Within r²SCAN, Cu₄CoO₃ (Ima2) is found to have a magnetic moment of 0.38 μB/atom. Ca2Mn2N (P4/mmm) (-1% biaxial strain in the (001) plane) was studied in GGA-PBE, where its magnetic moment equals 0.00 μB/atom.